First-principles data

When AlMe2(OiPr) adsorbed on Si(111), with one H on each top Si atom (coverage 0.87 per nm², intact) is calculated with r2SCAN+rVV10, the shortest bond from adsorbate Al to surface H is 2.20 Å.